DFT results

formula, symmetry, theory, result, measured
BaSF, "Cmce, #64", r2SCAN, weighted surface energy of the Wulff shape 0.46 J/m^2; fraction of the Wulff shape covered by the predominant {hkl} family 69 %; Wulff shape flatness 1.21; elongation of the Wulff polyhedron 1.01; ECS sphericity 0.91; energy of formation of a 5 nm nanocrystal -2.834 eV atom⁻¹, -
NdCuS2, P21/c, r2SCAN, mass density 5.66 g/cc; energy relative to competing phases -35 meV atom⁻¹, -
Ge₅O(AsO₄)₆, "R3̄, #148", r2SCAN+rVV10, bulk modulus B 64 GPa, -
Ba6BiAl(BO3)6, R-3, HSE06, calculated E_gap 5.01 eV, -
Ba₂LuH₃O₂, "Cccm, #66", r2SCAN, electronic part of the relative permittivity at the r²SCAN level 4.11, -
Cs₃Ga₇Si₆Sb₄, "F4̄3m, #216", HSE06, calculated E_gap 0.80 eV, -
LiBaLaMoO₆, "R3, #146", r2SCAN, E_form -2.86 eV atom⁻¹, -
Mg₂₅Sn₂As₁₄, "P1, #1", r2SCAN+rVV10, G 31 GPa; Young modulus 77 GPa, -
ZrBe2, P6/mmm, r2SCAN+rVV10, magnetization M 0.00 μB/atom, -
Ti₅Ta₂Si₂N₁₀, "P3̄m1, #164", r2SCAN, E_form -1.61 eV atom⁻¹, -
Ba₄Pt₂HfTiO₁₂, "P3̄m1, #164", r2SCAN+rVV10, volume 13.7 Å3/atom, -
cristobalite-like germanium(IV) selenide, "I4̄2d, #122", r2SCAN+rVV10, mass density 4.73 g/cc; cohesive energy 3.46 eV atom⁻¹, "GeSe2 (layered, α-GeS2 type, P21/c): density 4.39 g/cm³; GeSe2 (phase not stated): cohesive energy 3.14 eV per atom (heats of formation)"